* RuBiSe [P21/c, monoclinic], vacancy on the Se sublattice: r2SCAN with HSE06 band edges transition level above valence band (-1/-2) 0.66 eV, transition level below conduction band (-1/-2) 0.28 eV
* skutterudite iridium triphosphide, Si at the P position, in the growth that favours it most: r2SCAN with HSE06 band edges formation energy with Fermi level at valence band top (charge 0) -0.03 eV, formation energy with Fermi level at valence band top (charge -1) -0.02 eV